DFT-LDA predicts that selenium replacing nitrogen (SeN) (site 5 of 6) in InGa$_{3}$Al$_{2}$N$_{6}$ in P3m1 (1 in 18) (remark: doubtful: it includes the strain energy of another functional's geometry) has a ΔE$_{sub}$ of 3.3 eV.
GGA-PBEsol gives PdPtGe$_{2}$ (100) in Pmn2$_{1}$ (5.5 Å film) a surface energy γ of 1.4 J/m2.
HSE06@PBE predicts that a (010) film of CsRbAu2Se2 (about 11 Å thick (on the ordered crystal's own axes)) has an E$_{vac}$ − E$_{VBM}$ of 4.7 eV.
MACE-MPA-0 (machine-learned potential) predicts that YPtZn (110) in I4mm (5.0 Å film) has a surface energy γ of 0.7 J/m2.
r2SCAN meta-GGA gives LaYO$_{3}$ (010) in P2$_{1}$/m (3.8 Å film) an electron affinity (EA) of 1.1 eV.
r2SCAN meta-GGA gives germanium replacing nitrogen (GeN) in AcN in P6$_{3}$mc (1 in 24) a ΔE$_{sub}$ of 2.8 eV.
PET-MAD-S 1.6 (machine-learned potential) gives TiNbAlC in P-3m1 an average volume per atom of 14 A^3/atom.
GGA-PBEsol gives HfZrO$_{4}$ (010) in Pmmn (3.6 Å film) an E$_{vac}$ − E$_{VBM}$ of 6.3 eV.